Computed values

| compound | functional | carbon–carbon distance in the transition structure (bond being broken) [angstrom] | transition-state imaginary-mode wavenumber with immobile slab atoms, sign dropped [cm^-1] | net Bader charge of the adsorbate at the transition state [e] | ZPVE correction to the forward barrier height [eV] |
|---|---|---|---|---|---|
| scission of surface-bound CCHCHCHCC into surface-bound CCHCHCHC and a carbon adatom on Rh(211) | rev-vdW-DF2 | 1.97 | 524 | -0.95 | -0.06 |
| scission of surface-bound CCHCHCCCH₂CH₂CO into surface-bound CCH₂CH₂CO and CCHCHC on Ru(0001) | rev-vdW-DF2 | 2.00 | 303 | -1.56 | -0.03 |
| scission of surface-bound CHCC(O)CCHCHC into surface-bound CCHCHCC(C)O and CH on Ir(111) | rev-vdW-DF2 | 1.92 | 571 | -1.01 | -0.09 |